Calculated properties

At the r2SCAN with semicore states level, an O atom (bonded to 1 In, 1 Ga and 1 Zn at 1.83 to 2.11 Å) (the higher in coupling of 2 such) in amorphous InGaZnO4 of low density (5.53 g/cm³) (defect-free, quenched sample 4) (remark: such values missed their lab check; a learned potential made the glass) shows a quadrupole coupling C_Q of ¹⁷O of 5.36 MHz.